With the study of a defect in HSE06 (with r2SCAN's lattice and size correction), we obtain for Vac(N) in half-Heusler LiZnN a distance of the anion vacancy's deepest level from a band edge, by HSE06 of 0.30 eV.

Calculations on Vac(O) in ζ-Nb2O5 with the study of a defect in HSE06 (with r2SCAN's lattice and size correction) yield a distance of the anion vacancy's deepest level from a band edge, by HSE06 of 0.63 eV.

Calculations on Vac(Te) in Hg3CdTe4 (P-43m, cubic) with a hydrogen-like model (on r2SCAN+rVV10's band mass) (remark: a hydrogen-like estimate) yield a distance of the anion vacancy's deepest level from a band edge, by HSE06 of 0.01 eV and a defect's donor level by HSE06, below the conduction-band bottom of 0.00 eV.

With a hydrogen-like model (on r2SCAN+rVV10's band mass), we obtain for Vac(Se) in Hg2CdSe3 (Cc, monoclinic) (remark: a hydrogen-like estimate) a distance of the anion vacancy's deepest level from a band edge, by HSE06 of 0.01 eV and a defect's donor level by HSE06, below the conduction-band bottom of 0.00 eV.

Calculations on Vac(O) in Hf7TiO16 (P1, triclinic) with the study of a defect in HSE06 (with r2SCAN's lattice and size correction) yield a distance of the anion vacancy's deepest level from a band edge, by HSE06 of 1.33 eV and a defect's donor level by HSE06, below the conduction-band bottom of 0.97 eV.

With the study of a defect in HSE06 (on r2SCAN's structures), we obtain for Vac(S) in BaThS3 (Pnma, orthorhombic) a distance of the anion vacancy's deepest level from a band edge, by HSE06 of 0.54 eV and a defect's donor level by HSE06, below the conduction-band bottom of 0.13 eV.